Computed values

| Compound | Symmetry | Method | Mean distance from Mg to its 12 nearest neighbours [Å] | Mean distance from Cd to its 12 nearest neighbours [Å] |
|---|---|---|---|---|
| MgCd2Sc6In3 | No. 12 | r2SCAN | 3.214 | 3.208 |